{"compound": "LiMg7", "space_group": "P-6m2", "system": "zinc-on-magnesium substitution (Zn_Mg) (site 3 of 3), under +0.5% of biaxial strain in the (0001) plane, 1 in 21", "method": "DFT-PBEsol", "substitution energy [eV]": 0.08}
{"compound": "In3AlN4", "space_group": "P3m1", "system": "neutral N vacancy (site 3 of 4), 32-atom cell", "method": "r2SCANh", "remark": "doubtful", "net spin moment of the cell [μB]": 1}